Computed values

PET-MAD-S 1.6 (machine-learned potential) gives SnPbSeTe (P4/mmm, tetragonal) a volume of 31.4 Å³/atom.
PBEsol gives NaSbO₂ (P4mm, tetragonal) (remark: without LO-TO splitting) a top optical phonon of 425 cm-1.
GLLB-SC gives HfTi3O8 (Cmmm) (-3% biaxial strain in the (100) plane) a hole mass (harmonic mean over directions) of 2.093 m_e.
PBEsol gives InGa3P4 (R3m) (+0.8% biaxial strain in the (11-20) plane) a volume of 21.6 Å³/atom.
PBEsol gives NbTaC₂ (R3̄m, rhombohedral) (1.5 GPa) a lattice constant a of 3.139 Å, a lattice constant c of 15.38 Å, a density of 11.31 g/cm³, a mean distance to the nearest neighbour of 2.214 Å, a shortest distance from Ta to its first shell of neighbours of 2.209 Å and a longest distance from Ta to its first shell of neighbours of 2.209 Å.
r2SCAN gives AlYLa₂O₆ (P4/mmm, tetragonal) a mean electron mass of 0.74 m_e.
PBEsol gives FeCo₃ (Pm3̄m, cubic) (remark: without LO-TO splitting) a top optical phonon of 308 cm-1.
r2SCAN gives Al2GaNSb2 (P3m1) a density of states within about 0.2 eV of the Fermi level of 0.190 states/eV per atom.